First-principles data

Crystal  Symmetry  Case  Functional  Remark  Result  observed
BaPbAsI  Pmm2  -  TPSS  doubtful: the gap is so narrow that the bands may be inverted  electron band mass 0.64 m_0  -
NiAs-type magnesium telluride  -  -  DFT-PBE  without LO-TO splitting  maximum zone-center phonon frequency (no LO-TO splitting) 297 cm⁻¹  -
RbTcO4  I41/a  at 3 GPa  DFT-r2SCAN  -  electron band mass 2.32 m_0  -
Al2GaScN4  P3m1  -  DFT-PBE  -  C13 102.8 GPa; C33 287.7 GPa; C44 52.46 GPa; ν (Hill average) 0.306; longitudinal wave velocity of the polycrystalline aggregate 8.272 km/s; transverse acoustic velocity vT in polycrystalline form 4.375 km/s  -
cinnabar-type CdTe  P3121  -  Stillinger-Weber (force field)  -  Debye temperature (elastic) 104.1 K  CdTe (cubic, F-43m): Debye temperature = 160 K
Zn3TlPAs2  P-6m2  -  DFT-r2SCAN  -  density of states within about 0.2 eV of the Fermi energy 0.436 states/eV per atom  -
Ru3OsB8  Amm2  -  rev-vdW-DF2  doubtful: it includes the strain energy of another functional's geometry  enthalpy of formation -0.24 eV per atom  -
TiMoN2  P-6m2  -0.5% biaxial strain in the (0001) plane  DFT-r2SCAN  -  a-axis length 2.955 Å; lattice parameter c 10.40 Å; calculated density 7.255 g/cm3; average nearest-neighbour interatomic distance 2.124 Å; d_min(Mo–first shell) 2.166 Å; longest Mo–neighbour distance in the first coordination sphere 2.194 Å  -
divanadium pentoxide (V2O5)  Cmmm  cell parameters taken from Ta2O5  DFT-PBE  -  average nearest-neighbour interatomic distance 1.903 Å; mean bond length between the V site and its 6 nearest neighbours 2.030 Å  -
Al2CuPt  P2/m  -  revPBE  doubtful: it includes the strain energy of another functional's geometry  enthalpy of formation -0.45 eV per atom  -
karrooite (magnesium dititanate)  -  +2% biaxial strain parallel to (100), zero out-of-plane strain  optB88-vdW  doubtful  direction-averaged hole mass mh (harmonic mean) 1.153 m_0  -
SnSi5  P3m1  cell parameters taken from GeSi5  DFT (LDA)  -  computed band gap Eg 0.00 eV  -
Nb3Ti3C4  P3m1  -  DFT (LDA)  -  enthalpy of formation -0.60 eV per atom  -
Na6SbBi  P-6m2  +2% uniaxial strain along [0001], other dimensions held  DFT (LDA)  without LO-TO splitting  maximum zone-center phonon frequency (no LO-TO splitting) 196 cm⁻¹  -
SrHfO3  Pnma  -  DFT-PBE  -  calculated density 7.520 g/cm3; average nearest-neighbour interatomic distance 2.182 Å; a-axis length 5.829 Å; b 8.207 Å; lattice parameter c 5.799 Å; minimum pair distance r_min around Hf sites 2.091 Å  density = 7.6 g/cm³ (orthorhombic perovskite), a = 4.069 Å (perovskite, pseudocubic one-formula cell, on the paper's own axes)
TiPbO2Te  I4mm  -  DFT-PBE  -  density of states within about 0.2 eV of the Fermi energy 0.277 states/eV per atom  -
Ni3Zr  Pm-3m  -  AM05  without LO-TO splitting  maximum zone-center phonon frequency (no LO-TO splitting) 253 cm⁻¹  -
MoW3C4  Imm2  uniaxial [100] strain of -1.5%  optB88-vdW  -  density of states within about 0.2 eV of the Fermi energy 0.154 states/eV per atom  -
alpha-lithium aluminium oxide  -  uniaxial [0001] strain of -0.5%  GW (G₀W₀@PBE)  -  computed band gap Eg 9.30 eV  -
bismuth(III) iodide (BiI3)  P-31m  -  HSE06@PBE  -  computed band gap Eg 2.79 eV  BiI3 (hexagonal, R-3): band gap = 1.73 eV (298 K)
NiLi3C4  Immm  -  DFT-PBEsol  -  calculated density 2.685 g/cm3; average nearest-neighbour interatomic distance 1.731 Å; a-axis length 3.417 Å; b 4.210 Å; lattice parameter c 10.97 Å; avg. 1NN shell distance (Li site) 2.295 Å  -
GaAlSc2N4  P-1  P-1 ordering, 80% unlike pairs  AM05  -  electron band mass 0.38 m_0  -
Zn2Co3Fe3C2  P4mm  (001) in-plane biaxial strain of -2%  DFT-PBEsol  -  a-axis length 3.632 Å; lattice parameter c 7.496 Å; calculated density 8.381 g/cm3; average nearest-neighbour interatomic distance 1.977 Å; d_min(C–first shell) 1.816 Å; longest C–neighbour distance in the first coordination sphere 1.884 Å  -
Li2Mg  Fd-3m  (001) in-plane biaxial strain of +2%  DFT (LDA)  -  volume per atom 18.9 A^3/atom  -